Relaxed structures from a DFT study of the reaction WOCl4* → WCl4* + O* on Si-terminated tetragonal WSi2(112) precovered with 6.4 Cl per nm²

They can include metastable forms and reference structures, such as a clean host or a free molecule. Learned potentials proposed many of the starting structures, and made any amorphous part.

A slab (Cl8Si60W24), relaxed in rev-vdW-DF2 with the first 48 atoms held:
92
Lattice="12.8777 0 0 -3.2607 9.6582 0 0 0 27.5" pbc="T T F"
Si 3.079 3.092 6
Si 9.518 3.092 6
Si -0.154 6.311 6
Si 6.285 6.311 6
Si 3.051 9.531 6
Si 9.49 9.531 6
Si 5.51 2.3 6.67
Si 11.949 2.3 6.67
Si 2.276 5.519 6.67
Si 8.715 5.519 6.67
Si -0.957 8.739 6.67
Si 5.482 8.739 6.67
W 1.479 1.485 7.322
W 7.918 1.485 7.322
W 4.685 4.705 7.322
W 11.124 4.705 7.322
W 1.451 7.924 7.322
W 7.89 7.924 7.322
Si 3.887 0.671 7.973
Si 10.326 0.671 7.973
Si 0.654 3.89 7.973
Si 7.093 3.89 7.973
Si 3.86 7.109 7.973
Si 10.299 7.109 7.973
Si 3.085 3.098 8.643
Si 9.524 3.098 8.643
Si -0.148 6.317 8.643
Si 6.29 6.317 8.643
Si 3.057 9.537 8.643
Si 9.496 9.537 8.643
W 5.493 2.283 9.294
W 11.932 2.283 9.294
W 2.26 5.503 9.294
W 8.699 5.503 9.294
W -0.973 8.722 9.294
W 5.465 8.722 9.294
Si 1.462 1.468 9.946
Si 7.901 1.468 9.946
Si 4.668 4.688 9.946
Si 11.107 4.688 9.946
Si 1.435 7.907 9.946
Si 7.874 7.907 9.946
Si 3.893 0.676 10.616
Si 10.332 0.676 10.616
Si 0.66 3.896 10.616
Si 7.099 3.896 10.616
Si 3.866 7.115 10.616
Si 10.304 7.115 10.616
W 3.084 3.086 11.265
W 9.5 3.096 11.251
W -0.159 6.303 11.273
W 6.291 6.295 11.291
W 3.045 9.536 11.27
W 9.489 9.524 11.292
Si 5.506 2.297 11.866
Si 2.286 5.506 11.875
Si 8.646 5.566 11.903
Si -0.973 8.732 11.88
Si 5.498 8.725 11.891
Si 11.909 2.267 12.067
Si 7.91 1.496 12.604
Si 11.264 4.623 12.576
Si 1.487 1.509 12.701
Si 4.675 4.667 12.741
Si 1.453 7.891 12.722
Si 7.908 7.913 12.851
W 3.854 7.125 13.119
W 3.914 0.689 13.159
W 10.268 0.701 13.221
W 7.112 3.829 13.239
W 0.757 3.941 13.191
W 10.364 7.138 13.196
Si 3.124 3.048 13.849
Si 9.668 9.462 13.837
Si -0.094 6.252 13.863
Si 6.163 6.551 13.871
Si 3.043 9.472 13.857
Si 9.456 4.796 14.02
Si -0.57 8.559 14.364
Si 5.609 2.151 14.487
Si 9.099 2.555 14.529
Si 2.518 5.476 14.495
Si 5.399 8.868 14.565
Si 11.672 1.221 15.169
Cl -0.118 3.119 15.468
Cl 6.613 5.129 15.457
Cl 9.805 6.294 15.653
Cl 5.363 2.144 16.562
Cl 8.846 2.536 16.619
Cl 2.471 5.418 16.586
Cl 5.271 8.586 16.634
Cl 11.723 0.553 17.117
